First-principles data

r2SCAN meta-GGA predicts that the (10$\bar{1}$3) Gd1 La2 O3 surface [P$\bar{3}$m1, trigonal] has a surface energy of 1.01 J/m².

r2SCAN meta-GGA predicts that the (11$\bar{2}$6) face of tellurium(VI) oxide (TeO$_3$) [R$\bar{3}$c, rhombohedral] has a surface energy of 1.34 J/m².

r2SCAN+rVV10 predicts that the (02$\bar{2}$1) perovskite lanthanum tungsten nitride surface has a surface energy of 1.75 J/m².

r2SCAN meta-GGA predicts that the (011) Ag1 As1 Se1 surface [Pnma, orthorhombic] has a surface energy of 0.31 J/m².

r2SCAN+rVV10 gives the (20-1) surface of SrCuSbOSe2 [P21/m] a surface energy of 0.60 J/m².

r2SCAN meta-GGA gives the (210) Ba1 Cd1 Rh1 surface [Pnma, orthorhombic] a surface energy of 0.62 J/m².

r2SCAN meta-GGA gives the (310) CsCl-type ZrZn surface a surface energy of 2.02 J/m².

r2SCAN meta-GGA predicts that the (130) Cu1 K1 Se3 Zr1 surface [Cmcm, orthorhombic] has a surface energy of 0.38 J/m².

r2SCAN meta-GGA predicts that the (110) Cu2 Ge1 Hg1 S3 Se1 surface [Cm, monoclinic] has a surface energy of 0.42 J/m².

r2SCAN meta-GGA gives the (11$\bar{2}$0) La1 Mn2 Ni3 surface [P6/mmm, hexagonal] a surface energy of 1.64 J/m².

r2SCAN+rVV10 predicts that the (201) surface of MgIn2Ge2 [P4/mbm] has a surface energy of 0.62 J/m².

GGA-PBEsol predicts that the (130) Al1 Hf3 O1 surface [Cmcm, orthorhombic] has a surface energy of 1.76 J/m².

r2SCAN+rVV10 predicts that the (0001) Al1 In1 S3 surface [P6$_1$, hexagonal] (remark: may be polar) has a surface energy of 0.67 J/m².

r2SCAN meta-GGA gives the (010) surface of La2Ti2O7 [Cmc21] a surface energy of 0.67 J/m².

r2SCAN meta-GGA gives the (210) Cu1 Pt2 surface [Pnma, orthorhombic] a surface energy of 1.73 J/m².

r2SCAN meta-GGA predicts that the (2$\bar{1}$$\bar{1}$6) C3 N1 Ta6 surface [R3, rhombohedral] has a surface energy of 2.96 J/m².